We ran DFT-PBEsol on Fe7Co5NiPt (No. 38) (remark: doubtful: it includes the strain energy of another functional's geometry) and found that its ΔH_mix relative to Fe7Co5Ni2 (Cmmm) and Fe7Co5Pt2 (Cmmm) is 3.522 meV/atom.